{"compound": "amorphous InGaZnO4 (cooled at 3 K/ps)", "system": "O atom (neighbours Ga at 1.84 Å (which has 4 O), Zn at 1.94 Å (3 O), In at 2.19 Å (5 O), In at 2.50 Å (5 O); H at 2.25 Å; 2.25 Å from the defect) at an O vacancy holding one H (charge -1; as H on metal; the missing O was bonded to 2 In and 1 Zn; nearest metals In at 1.8 Å, In at 1.9 Å, Zn at 2.2 Å, Ga at 3.3 Å and Zn at 3.5 Å)", "method": "r²SCAN", "remark": "not checked against measurements; a learned potential made the glass; it may ionize in a larger cell; metals trap two of the electrons, and in HSE06 such forms are almost never as stable as charge +1; without the cell's charged background, about 0.2 eV higher per unit of positive charge; with the core hole its sign may differ", "initial-state chemical shift of the O 1s binding energy from its mean in the defect-free film [eV]": -0.07, "defect-induced initial-state shift in the O 1s binding energy of the same atom [eV]": -0.50}
{"compound": "a-In–Ga–Zn–O with cation ratio In:Ga:Zn = 2:3:1", "system": "O atom (bonded to 1 In, 2 Ga and 1 Zn; 3.27 Å from the defect) at interstitial H (charge -1; as a hydroxyl; nearest metals Zn at 2.2 Å, In at 2.4 Å, In at 2.6 Å, In at 2.8 Å and Ga at 3.3 Å)", "method": "r²SCAN", "remark": "not checked against measurements; a learned potential made the glass; metals trap two of the electrons, and in HSE06 such forms are almost never as stable as charge +1; without the cell's charged background, about 0.2 eV higher per unit of positive charge; with the core hole its sign may differ", "initial-state chemical shift of the O 1s binding energy from its mean in the defect-free film [eV]": 0.06, "defect-induced initial-state shift in the O 1s binding energy of the same atom [eV]": 0.10}